Computed values

At the DFT (r2SCAN) level, rhombohedral Ag$_{4}$Sb$_{4}$Se$_{7}$S [R3m] shows a calculated band gap of 0.0 eV.